First-principles data

a free-standing (-111) film of 6 cation layers cut from monoclinic (P21/c) HfO2, bare, doped with 2 In for Hf and 1 O vacancy per 44 Å² cell, dopants in the outermost cation layer; r2SCAN on r2SCAN+rVV10 geometries (remark: the same calculation in r2SCAN+rVV10 missed its lab check); segregation energy from the film's middle (negative if favorable): -0.966 eV per In